Computed values

r2SCAN-D4//ωB97X-D3(BJ) run on reactant complex (RC) for the ligand-exchange reaction ZrCl4 + In(CH3)3 → Zr(CH3)Cl3 + In(CH3)2Cl in the gas phase, S = 0 (remark: not checked against measurements) finished: relative enthalpy at 298 K (vs. separated reactants) = -28.8 kJ mol⁻¹
ωB97M-V//ωB97X-D3(BJ) run on pre-reaction complex for the gas-phase abstraction reaction ReF6 + SiCl3 → ReF5 + SiCl3F, S = 1 (remark: not checked against measurements; strong spin-orbit coupling is left out) finished: relative enthalpy at 298 K (vs. separated reactants) = -4.6 kJ mol⁻¹
ωB97M-V//ωB97X-D3(BJ) run on the product complex of the gas-phase ligand exchange RhCl(CO)2 + In(CH3)3 → Rh(CH3)(CO)2 + In(CH3)2Cl, singlet (remark: not checked against measurements) finished: relative enthalpy at 298 K (vs. separated reactants) = -168.9 kJ mol⁻¹
r2SCAN-D4//ωB97X-D3(BJ) run on product complex of the gas-phase protolysis TaH2Cp2Cl + HCl → TaHCp2Cl2 + H2, S = 0 (remark: not checked against measurements) finished: relative enthalpy at 298 K (vs. separated reactants) = -82.0 kJ mol⁻¹
ωB97M-V//ωB97X-D3(BJ) run on exit-channel complex of the gas-phase MoO2Br2 + Ga(CH3)3 → MoO2(CH3)Br + Ga(CH3)2Br ligand exchange, S = 0 (remark: not checked against measurements) finished: relative enthalpy at 298 K (vs. separated reactants) = -99.6 kJ mol⁻¹
PBE0-D3(BJ)//ωB97X-D3(BJ) run on prereactive complex in the gas-phase abstraction reaction of H atoms with IrH(PF3)4 forming Ir(PF3)4 and H2, multiplicity: doublet (remark: not checked against measurements; strong spin-orbit coupling is left out) finished: relative enthalpy at 298 K (vs. separated reactants) = -0.5 kJ mol⁻¹
PW6B95-D3(BJ)//ωB97X-D3(BJ) run on reactant complex of the gas-phase reaction RuCp2 + Si(OH)(OSiH3)3 → RuCp(OH) + Si(OSiH3)3(cyclo[CHCHCHCHCH]), singlet; second reactant: a molecular model of a lone silanol; surface modeled: silica (remark: not checked against measurements) finished: relative enthalpy at 298 K (vs. separated reactants) = -44.4 kJ mol⁻¹
PW6B95-D3(BJ)//ωB97X-D3(BJ) run on reactant complex of the gas-phase abstraction Pt(CH3)3Cp + Cl → Pt(CH2)(CH3)2Cp + HCl, multiplicity: doublet (remark: not checked against measurements) finished: relative enthalpy at 298 K (vs. separated reactants) = -110.5 kJ mol⁻¹
PW6B95-D3(BJ)//ωB97X-D3(BJ) run on reactant complex of the gas-phase ligand exchange Pt(MeCp)(CH3)3 + Al(C2H5)3 → Pt(C2H5)(MeCp)(CH3)2 + Al(C2H5)2(CH3), S = 0 (remark: not checked against measurements) finished: relative enthalpy at 298 K (vs. separated reactants) = -28.9 kJ mol⁻¹
ωB97M-V//ωB97X-D3(BJ) run on reactant complex of the gas-phase oxygen transfer Rh(MeCp) + N2O → RhO(MeCp) + N2, S = 1 (remark: not checked against measurements) finished: relative enthalpy at 298 K (vs. separated reactants) = -60.7 kJ mol⁻¹
PW6B95-D3(BJ)//ωB97X-D3(BJ) (ωB97X-V for some structures) run on encounter complex of Ni(PF3)3 and CH3CH2I en route to the oxidative-addition product Ni(C2H5)I(PF3)3 in the gas phase, S = 0 (remark: not checked against measurements) finished: relative enthalpy at 298 K (vs. separated reactants) = -82.1 kJ mol⁻¹
ωB97M-V//ωB97X-D3(BJ) run on reactant complex (RC) for the ligand-exchange reaction Al(C2H5)3 + SiCl(CH3)3 → Al(C2H5)2Cl + Si(CH2CH3)(CH3)3 in the gas phase, S = 0 (remark: not checked against measurements) finished: relative enthalpy at 298 K (vs. separated reactants) = -41.5 kJ mol⁻¹